orthorhombic Mo3Al2O12 [Pbcn, orthorhombic], O-site vacancy (V_O), Wyckoff 8d, x = 0.24, y = 0.18, z = 0.49; HSE06; (+2/+1) double donor level above the valence band: 2.54 eV; (+2/+1) double donor level below the conduction band: 2.75 eV; (+1/0) donor level above the valence band: 4.36 eV; (+1/0) donor level below the conduction band: 0.92 eV
Sr9Cu2Zn4O14 [C2/m], (100) surface, ending in O over SrO2, from the bulk band edges; r2SCAN; electron affinity (EA): 1.21 eV